Computed values

Mn2SnO6 [P-31m] (start: r²SCAN) was studied in spin-polarised G₀W₀@r²SCAN (with PBEsol+U's spin-orbit coupling added), where its QP gap E$_g$ (G0W0/r2SCAN, with spin-orbit interaction) equals 2.71 eV, its splitting between majority- and minority-spin CBMs in r²SCAN-based G0W0 with spin-orbit interaction equals 0.00 eV and its position of the lowest empty d state relative to the CBM from r²SCAN-based G₀W₀ with spin-orbit coupling equals 0.00 eV.

TaZr$_{17}$Zn$_{17}$N$_{36}$ [Cm, no. 8] was studied in r2SCAN meta-GGA, where its shear elastic modulus equals 83 GPa and its modulus of elasticity equals 217 GPa.

Within r²SCAN+rVV10, the (100) surface of Cs2SnWN4 [I-4] is found to have a γ$_{surf}$ of 1.00 J m⁻².

ZnHg$_2$CaTe$_4$ [I-42m, no. 121] was studied in r²SCAN+rVV10, where its net spin moment equals 0.00 μB per atom.

Within r2SCAN meta-GGA, CuHf$_{32}$C$_{28}$S$_8$ [P-3m1, no. 164] is found to have a calculated bandgap energy of 0.00 eV.

Within r2SCAN meta-GGA, Ta$_3$ScN$_6$ [C2/m, no. 12] is found to have a shear elastic modulus of 67 GPa and a modulus of elasticity of 179 GPa.

Zr$_{11}$YLiO$_{23}$ [P1, no. 1] was studied in r2SCAN meta-GGA, where its mass density equals 5.62 g/cc and its cohesion energy equals 7.29 eV/atom.

HfSi$_8$N$_{12}$ [P2$_1$/m, no. 11] was studied in r2SCAN meta-GGA, where its mass density equals 4.11 g/cc, its energy above the convex hull of competing phases equals 69 meV/atom and its cohesion energy equals 6.10 eV/atom.

Within HSE06 hybrid DFT, Sn$_7$TiO$_{16}$ [Fmmm, no. 69] is found to have a formation energy from the elements of -1.86 eV/atom.

Within r²SCAN+U, Mg2HfTiO6 [R3] is found to have a volume of 10.8 Å³/atom.

Within r2SCAN meta-GGA, the Sc$_2$Ba$_2$O$_5$ (100) surface [Pbam, no. 55] is found to have a γ$_{surf}$ of 0.94 J m⁻².

Within r²SCAN+rVV10, AlCoGe$_2$Te$_6$ [R3, no. 146] is found to have a volume of 27.6 Å³/atom.

Within HSE06 hybrid DFT, ScYLaSrO$_5$Cl [P4/nmm, no. 129] is found to have a calculated E$_g$^dir of 5.59 eV.

Within r2SCAN meta-GGA, trisilicon tetranitride [R-3, no. 148] is found to have a shear elastic modulus of 129 GPa and a modulus of elasticity of 328 GPa. When Si3N4 (P63/m) is measured, the shear modulus is 122 GPa (ceramic, 298 K, hot-pressed with Y2O3 sintering aid). When Si3N4 (hexagonal) is measured, the Young's modulus is 310 GPa.

MgSeO3·3H2O [P213] was studied in DFT (PBEsol), where its net spin moment equals 0.00 μB per atom.

XA-type CoFe$_2$Si was studied in HSE06 hybrid DFT, where its calculated bandgap energy equals 0.00 eV.